Calculated properties

crystal; symmetry; case; theory; remark; change in the rigid work of separation per Sc atom (from the pure crystal's) [eV]; peak traction (in rigid separation, estimated at r2SCAN's peak opening) [GPa]; relative change in the peak traction (from the pure crystal's, estimated at r2SCAN's peak opening) [%]
rhodium metal; Fm3̄m, #225; cleavage fracture on a (111) plane decorated with Sc_Rh substitutional defects, Sc coverage 4.0 atoms nm⁻² or 1 per 4 primitive 1×1 cells, no net cell charge, cleavage through a 2.19 Å interlayer gap; PBEsol on rescaled r2SCAN geometries; "not checked against measurements; may be of another magnetic state"; -0.20; 34.7; -8.2